Li2CrO2F (space group P-3m1), Li-site Hg (Hg_Li), 1/8 substitution by r2SCAN (remark: not the ground state) → total spin magnetic moment of the cell 13 Bohr magnetons, maximum local spin moment 2.615 Bohr magnetons
Mo2NbVSe8 (space group Pmm2) by r2SCAN+D3(BJ) → bulk modulus 48 GPa
BaPb3(0001) surface (space group R-3m), thickness t = 22.6 Å by PBEsol → work function 3.2 eV
LuH2O2Cl (space group Pnma), O-site N (N_O) (site 2 of 2), 6.25% N-doped by PBEsol (remark: doubtful: the result may have an error that comes from the set-up or the analysis) → maximum local spin moment 0.232 Bohr magnetons
Ag3Cu, (0001) film, about 9 Å thick, with Au for the outermost Ag by PBEsol → DOS near EF (about ±0.2 eV) 0.234 states/eV per atom
K2MgZrSe3S (space group Pm) by PET-MAD-S 1.6 (machine-learned potential) → G_VRH 27.07 GPa, E_Hill 67.42 GPa, maximum phonon frequency at Γ (simulation cell) 287.9 cm^-1, energy of mixing ΔE_mix (reference states: K2MgZrS4 and K2MgZrSe4, both in space group P2/m) 0.889 meV atom⁻¹, Poisson's ratio (Voigt–Reuss–Hill average) 0.245, speed of sound (longitudinal, polycrystalline) 4.603 km s⁻¹
Ga3AlN3P (space group R3m) by PBEsol → elastic stiffness c33 293.4 GPa, elastic stiffness c44 69.81 GPa, Poisson's ratio (Voigt–Reuss–Hill average) 0.268, empirical-model Hv 12.35 GPa
Hg2Zn2STe3 (space group Cm), neutral Zn-on-Hg antisite (Zn_Hg) (next to 2 S and 2 Te), simulation box of 32 atoms by revPBE0 → computed maximum gap around the Fermi energy 1.447 eV, computed E_LUMO − E_HOMO 1.447 eV